Computed values

DFT-r2SCAN gives a Ga atom (neighbours O at 1.80, 1.83, 1.91 and 1.96 Å; nearest metal Zn at 2.83 Å; 3.11 Å from the defect) at an O vacancy (charge +1; the missing O was bonded to 1 Ga and 3 Zn; nearest metals Zn at 1.6 Å, Zn at 1.7 Å, Zn at 2.4 Å, Ga at 3.1 Å and Ga at 3.3 Å) in amorphous Ga-Zn mixed oxide with a molar Ga-to-Zn ratio of 1:1 (remark: not checked against measurements; a learned potential made the glass; this method's Ga and In couplings were 30 to 70% too small in two measured radicals; the isotropic part lacks core polarization; this form is never the stable one in HSE06) an A_iso(⁶⁹Ga) of 49.3 MHz, a ⁶⁹Ga principal hyperfine coupling (smallest in magnitude) of 48.5 MHz, a principal ⁶⁹Ga HFCC (middle in magnitude) of 48.7 MHz and a gallium-69 principal hyperfine parameter A of largest magnitude of 50.7 MHz.
LAK on r2SCAN geometries predicts that a Ga atom (neighbours O at 1.83, 1.85, 1.85 and 1.86 Å; nearest metal Zn at 3.13 Å; 3.06 Å from the defect) at interstitial H (charge 0; as H on metal; nearest metals Zn at 1.7 Å, In at 2.1 Å, Ga at 2.7 Å, Zn at 2.8 Å and Ga at 3.0 Å) in amorphous InGaZnO4 (cooled at 270 K/ps) (remark: a learned potential made the glass; the structure isn't a minimum in HSE06; the isotropic part lacks core polarization; this form is never the stable one in HSE06) has an A_iso(⁶⁹Ga) of -32.5 MHz, a ⁶⁹Ga principal hyperfine coupling (smallest in magnitude) of -31.3 MHz, a principal ⁶⁹Ga HFCC (middle in magnitude) of -32.7 MHz and a gallium-69 principal hyperfine parameter A of largest magnitude of -33.4 MHz.
HSE06 on r2SCAN geometries predicts that a Ga atom (neighbours O at 1.84, 1.88, 1.89 and 1.98 Å; nearest metal Ga at 2.89 Å; 1.8 Å from the defect) at an O vacancy (charge +1; the missing O was bonded to 3 Ga; nearest metals Ga at 1.8 Å, Ga at 1.9 Å, Ga at 2.5 Å, Zn at 3.1 Å and Ga at 3.4 Å) in amorphous Ga-Zn mixed oxide with a molar Ga-to-Zn ratio of 5:1 (remark: not checked against measurements; a learned potential made the glass; this method's Ga and In couplings were 30 to 70% too small in two measured radicals; the isotropic part lacks core polarization; this form is never the stable one in HSE06) has an A_iso(⁶⁹Ga) of 519 MHz, a ⁶⁹Ga principal hyperfine coupling (smallest in magnitude) of 494 MHz, a principal ⁶⁹Ga HFCC (middle in magnitude) of 497 MHz and a gallium-69 principal hyperfine parameter A of largest magnitude of 565 MHz.
LAK on r2SCAN geometries predicts that a Ga atom (neighbours O at 1.84, 1.85, 1.89 and 1.91 Å; nearest metal Ga at 3.11 Å; 3.72 Å from the defect) at an O vacancy holding one H (charge 0; as H on metal; the missing O was bonded to 3 Ga; nearest metals Ga at 1.8 Å, Ga at 2.2 Å, Ga at 2.2 Å, Ga at 3.0 Å and Ga at 3.2 Å) in amorphous Ga2O3 (remark: not checked against measurements; a learned potential made the glass; the isotropic part lacks core polarization; this form is never the stable one in HSE06) has an A_iso(⁶⁹Ga) of 43.0 MHz, a ⁶⁹Ga principal hyperfine coupling (smallest in magnitude) of 41.8 MHz, a principal ⁶⁹Ga HFCC (middle in magnitude) of 42.1 MHz and a gallium-69 principal hyperfine parameter A of largest magnitude of 45.1 MHz.
HSE06 on r2SCAN geometries predicts that a Ga atom (neighbours O at 1.83, 1.83 and 1.85 Å; H at 1.69 Å; nearest metal Zn at 3.02 Å; 1.69 Å from the defect) at an O vacancy holding one H (charge 0; as H on metal; the missing O was bonded to 1 Ga and 3 Zn; nearest metals Zn at 1.8 Å, Ga at 1.9 Å, Zn at 2.2 Å, Zn at 2.7 Å and Zn at 3.5 Å) in amorphous multicomponent oxide with In, Ga and Zn cations in a mole ratio of 1:3:6 (remark: not checked against measurements; a learned potential made the glass; it may ionize in a larger cell; this method's Ga and In couplings were 30 to 70% too small in two measured radicals; the isotropic part lacks core polarization; this form is never the stable one in HSE06) has an A_iso(⁶⁹Ga) of 273 MHz, a ⁶⁹Ga principal hyperfine coupling (smallest in magnitude) of 255 MHz, a principal ⁶⁹Ga HFCC (middle in magnitude) of 256 MHz and a gallium-69 principal hyperfine parameter A of largest magnitude of 306 MHz.
HSE06 on r2SCAN geometries gives a Ga atom (neighbours O at 1.82, 1.87 and 1.91 Å; nearest metal Zn at 2.61 Å; 3.89 Å from the defect) with the most spin in its sphere at an O vacancy holding one H (charge 0; as H on metal; the missing O was bonded to 1 In, 1 Ga and 2 Zn; nearest metals Zn at 1.7 Å, Zn at 1.9 Å, Ga at 2.2 Å, In at 2.4 Å and Ga at 3.5 Å) in amorphous multicomponent oxide with In, Ga and Zn cations in a mole ratio of 1:4:1 (remark: not checked against measurements; a learned potential made the glass; this method's Ga and In couplings were 30 to 70% too small in two measured radicals; the isotropic part lacks core polarization; this form is never the stable one in HSE06) an A_iso(⁶⁹Ga) of 1792 MHz, a ⁶⁹Ga principal hyperfine coupling (smallest in magnitude) of 1720 MHz, a principal ⁶⁹Ga HFCC (middle in magnitude) of 1722 MHz and a gallium-69 principal hyperfine parameter A of largest magnitude of 1935 MHz.
LAK on r2SCAN geometries predicts that a Ga atom (neighbours O at 1.83, 1.88, 2.03 and 2.03 Å; H at 1.72 Å; nearest metal Ga at 2.84 Å; 1.72 Å from the defect) at an O vacancy holding one H (charge 0; as H on metal; the missing O was bonded to 3 Ga; nearest metals Ga at 1.7 Å, Ga at 1.9 Å, Ga at 2.2 Å, Zn at 3.1 Å and Ga at 3.1 Å) in amorphous Ga-Zn oxide (Ga:Zn = 2:1) (remark: not checked against measurements; a learned potential made the glass; the isotropic part lacks core polarization; this form is never the stable one in HSE06) has an A_iso(⁶⁹Ga) of 414 MHz, a ⁶⁹Ga principal hyperfine coupling (smallest in magnitude) of 388 MHz, a principal ⁶⁹Ga HFCC (middle in magnitude) of 389 MHz and a gallium-69 principal hyperfine parameter A of largest magnitude of 467 MHz.
HSE06 on r2SCAN geometries predicts that a Ga atom (neighbours O at 1.81, 1.83 and 1.84 Å; nearest metal In at 2.81 Å; 2.96 Å from the defect) at an O vacancy holding one H (charge 0; as H on metal; the missing O was bonded to 3 In and 1 Ga; nearest metals Ga at 1.8 Å, In at 2.2 Å, In at 2.4 Å, In at 2.8 Å and Ga at 3.0 Å) in amorphous In-Ga oxide (In:Ga = 1:2) (remark: not checked against measurements; a learned potential made the glass; this method's Ga and In couplings were 30 to 70% too small in two measured radicals; the isotropic part lacks core polarization; this form is never the stable one in HSE06) has an A_iso(⁶⁹Ga) of 934 MHz, a ⁶⁹Ga principal hyperfine coupling (smallest in magnitude) of 873 MHz, a principal ⁶⁹Ga HFCC (middle in magnitude) of 875 MHz and a gallium-69 principal hyperfine parameter A of largest magnitude of 1053 MHz.
HSE06 on r2SCAN geometries predicts that a Ga atom (neighbours O at 1.86, 1.91, 1.91, 2.03 and 2.20 Å; nearest metal Zn at 2.87 Å; 2.96 Å from the defect) at interstitial H (charge 0; as H on metal; nearest metals Zn at 1.9 Å, Ga at 2.7 Å, Ga at 3.0 Å, Ga at 3.2 Å and Zn at 3.4 Å) in amorphous multicomponent oxide with In, Ga and Zn cations in a mole ratio of 1:2:1 (remark: a learned potential made the glass; the structure isn't a minimum in HSE06; this method's Ga and In couplings were 30 to 70% too small in two measured radicals; the isotropic part lacks core polarization; this form is never the stable one in HSE06) has an A_iso(⁶⁹Ga) of -24.0 MHz, a ⁶⁹Ga principal hyperfine coupling (smallest in magnitude) of -23.2 MHz, a principal ⁶⁹Ga HFCC (middle in magnitude) of -24.1 MHz and a gallium-69 principal hyperfine parameter A of largest magnitude of -24.8 MHz.
HSE06 on r2SCAN geometries predicts that a Ga atom (neighbours O at 1.85, 1.86, 1.88 and 1.90 Å; nearest metal Zn at 2.83 Å; 4.6 Å from the defect) at an O vacancy (charge +1; the missing O was bonded to 1 In and 2 Ga; nearest metals In at 2.1 Å, Ga at 2.1 Å, Ga at 2.8 Å, Ga at 3.2 Å and Ga at 3.3 Å) in amorphous multicomponent oxide with In, Ga and Zn cations in a mole ratio of 1:3:2 (remark: not checked against measurements; a learned potential made the glass; it may ionize in a larger cell; this method's Ga and In couplings were 30 to 70% too small in two measured radicals; the isotropic part lacks core polarization; this form is never the stable one in HSE06) has an A_iso(⁶⁹Ga) of 158 MHz, a ⁶⁹Ga principal hyperfine coupling (smallest in magnitude) of 152 MHz, a principal ⁶⁹Ga HFCC (middle in magnitude) of 153 MHz and a gallium-69 principal hyperfine parameter A of largest magnitude of 168 MHz.
LAK on r2SCAN geometries gives a Ga atom (neighbours O at 1.84, 1.86, 1.87 and 1.89 Å; nearest metal Ga at 3.08 Å; 4.4 Å from the defect) at an O vacancy (charge +1; the missing O was bonded to 1 In and 2 Ga; nearest metals Ga at 1.6 Å, Ga at 1.7 Å, In at 2.6 Å, Ga at 3.3 Å and In at 3.7 Å) in amorphous In-Ga mixed oxide with a molar In-to-Ga ratio of 1:5 (remark: not checked against measurements; a learned potential made the glass; the isotropic part lacks core polarization; this form is never the stable one in HSE06) an A_iso(⁶⁹Ga) of 82.5 MHz, a ⁶⁹Ga principal hyperfine coupling (smallest in magnitude) of 78.6 MHz, a principal ⁶⁹Ga HFCC (middle in magnitude) of 79.2 MHz and a gallium-69 principal hyperfine parameter A of largest magnitude of 89.7 MHz.